monoclinic hafnium oxide, Li_{i}, net magnetization 0 μB (q = +1), 1 μB (q = 0) / HISS (remark: one charge is never the lowest (negative U); from an extrapolated curve; such values missed their lab check) / relaxation energy in charge state 0, from the equilibrium geometry of charge state +1: 0.91 eV / Huang–Rhys factor in charge state 0, starting from the geometry of charge state +1: 24
beta-silicon nitride, vanadium dopant on a silicon site, net magnetization 2 μB (q = -1), 3 μB (q = -2) / r2SCAN (remark: such values missed their lab check) / relaxation energy in charge state -1, from the equilibrium geometry of charge state -2: 0.67 eV / Huang–Rhys factor in charge state -1, starting from the geometry of charge state -2: 9.3 / effective mode energy in charge state -1, one-dimensional -1/-2 configuration coordinate: 60 meV / relaxation energy in charge state -2, from the equilibrium geometry of charge state -1: 0.61 eV / Huang–Rhys factor in charge state -2, starting from the geometry of charge state -1: 9.0 / effective mode energy in charge state -2, one-dimensional -1/-2 configuration coordinate: 55 meV
diamond cubic silicon (space group Fd-3m), Pd_{Si}, net magnetization 1 μB (q = +1), 0 μB (q = 0) / DD-r2SCAN (remark: the spin is unsure; such values missed their lab check) / relaxation energy in charge state +1, from the equilibrium geometry of charge state 0: 0.15 eV / Huang–Rhys factor in charge state +1, starting from the geometry of charge state 0: 12 / effective mode energy in charge state +1, one-dimensional +1/0 configuration coordinate: 13 meV / relaxation energy in charge state 0, from the equilibrium geometry of charge state +1: 0.19 eV / Huang–Rhys factor in charge state 0, starting from the geometry of charge state +1: 10 / effective mode energy in charge state 0, one-dimensional +1/0 configuration coordinate: 18 meV
α-quartz SiO2 (space group P3221), As on Si's site next to interstitial H, net spin 1 μB at charge +1 and 0 μB at charge 0, in a metastable form at charge 0 / HISS (remark: one charge is never the lowest (negative U); such values missed their lab check) / relaxation energy in charge state +1, from the equilibrium geometry of charge state 0: 1.68 eV / Huang–Rhys factor in charge state +1, starting from the geometry of charge state 0: 56 / effective mode energy in charge state +1, one-dimensional +1/0 configuration coordinate: 25 meV / relaxation energy in charge state 0, from the equilibrium geometry of charge state +1: 2.04 eV / Huang–Rhys factor in charge state 0, starting from the geometry of charge state +1: 74 / effective mode energy in charge state 0, one-dimensional +1/0 configuration coordinate: 24 meV
4H-silicon carbide (space group P63mc), F_{C}, C k-site, spin moment 0 μB at q = +3, 1 μB at q = +2, not the ground-state structure at q = +3 but a metastable one / DD-r2SCAN (remark: one charge is never the lowest (negative U); such values missed their lab check) / relaxation energy in charge state +3, from the equilibrium geometry of charge state +2: 0.82 eV / Huang–Rhys factor in charge state +3, starting from the geometry of charge state +2: 24 / effective mode energy in charge state +3, one-dimensional +3/+2 configuration coordinate: 31 meV / relaxation energy in charge state +2, from the equilibrium geometry of charge state +3: 0.43 eV / Huang–Rhys factor in charge state +2, starting from the geometry of charge state +3: 11 / effective mode energy in charge state +2, one-dimensional +3/+2 configuration coordinate: 33 meV
wurtzite gallium nitride, Ge_{N}, spin state with total moment 3 μB for defect charge +2 and 2 μB for defect charge +1, metastable form of the defect at charge +1 / HISS (remark: such values missed their lab check) / relaxation energy in charge state +2, from the equilibrium geometry of charge state +1: 0.58 eV / Huang–Rhys factor in charge state +2, starting from the geometry of charge state +1: 15 / effective mode energy in charge state +2, one-dimensional +2/+1 configuration coordinate: 33 meV / relaxation energy in charge state +1, from the equilibrium geometry of charge state +2: 0.65 eV / Huang–Rhys factor in charge state +1, starting from the geometry of charge state +2: 15 / effective mode energy in charge state +1, one-dimensional +2/+1 configuration coordinate: 36 meV
InGaZnO4 (IGZO) (space group P2/m), F_{i}, cation-ordered structure, total magnetic moment 3 μB for q = +2 and 2 μB for q = +1, metastable configuration at q = +1 / DD-r2SCAN (remark: the same atoms are lower as another defect; from an extrapolated curve; such values missed their lab check) / relaxation energy in charge state +2, from the equilibrium geometry of charge state +1: 1.09 eV / Huang–Rhys factor in charge state +2, starting from the geometry of charge state +1: 39